Computed values

K$_2$LiPdF$_6$ [I4/mmm, tetragonal]
functional: r2SCAN meta-GGA
magnitude of e²qQ/h at the Li site: 0.136 MHz
Li NQR frequency ν$_{NQR}$ (highest line): 0.068 MHz

Mg$_4$In$_7$Sn [P-1, triclinic]
functional: r2SCAN meta-GGA
intraband plasma frequency: 6.47 eV
√⟨v_F²⟩: 9.93 ×10⁵ m/s
ρ·λ: 12.4 ×10⁻¹⁶ Ω m²
minimum plasma energy ħω_p: 6.26 eV
max. plasma freq.: 6.58 eV
ρ$_{0λ}$ along the best axis: 11.8 ×10⁻¹⁶ Ω m²

Li2Mg2Si4O11 [P-1]
functional: r2SCAN meta-GGA
effective electron mass at 6° to the a direction: 0.47 m_0
electron effective mass at 17° from [01−1]: 0.49 m_0
electron effective mass at 18° from [111]: 0.55 m_0

Sr2La2CuMnO8 [C2/m]
functional: r2SCAN+U
bulk modulus K: 143 GPa